Crystal & Space group & System & Method & ΔEf [eV] \\
\hline
CrAl intermetallic & Fd-3m & neutral antisite Cr on the Al sublattice (Cr_Al), 32-atom cell, Cr-rich & SevenNet-0 (machine-learned potential) & -0.2 \\